{"formula": "Ti2B2O7", "sg": "#12", "xc": "r2SCAN", "incompressibility [GPa]": 243}
{"formula": "Sc2MgON2", "sg": "#11", "xc": "r2SCAN", "incompressibility [GPa]": 184}